Simulation summary

At the G0W0@r²SCAN level, Mg4HfN4 (Cmcm) shows an electrons' onset of fast impact ionisation by G0W0 of 8.2 eV, a calculated band gap by G0W0, as the ionisation rates use it of 3.23 eV, a holes' onset of fast impact ionisation by G0W0 of 12.5 eV and a lifetime of electrons 15 eV above the conduction bottom by G0W0 of 0.78 fs. According to G0W0@r²SCAN, zirconium diiodide (ZrI2) (P63/mmc) has an electrons' onset of fast impact ionisation by G0W0 of 2.6 eV, a calculated band gap by G0W0, as the ionisation rates use it of 0.94 eV, a holes' onset of fast impact ionisation by G0W0 of 4.6 eV and a lifetime of electrons 15 eV above the conduction bottom by G0W0 of 0.49 fs. In the lab, ZrI2 (α (β-MoTe2 type), P21/m) shows a band gap of 0.1 eV (approximate, electrical).